Task: estimate the r2SCAN molecular dynamics result for the recoil ejection of NH3 from the surface of rearranged form of amorphous Si3N4 with NH2 and NH, then modified (added HCl: 3.4 per nm²) (kick along the outward normal to the group NH3 as a whole, which has 1 N-Si bond to the surface and whose N lies 2.00 Å below the highest atom, 1.16 nm² cell at 0 K, one trajectory after a recoil of 4.206 eV) (remark: may be off, as the trajectory didn't conserve energy well; a learned potential made the glass).
Answer: NH3 restoring force (t = 125.02 fs) 0.08 eV/Å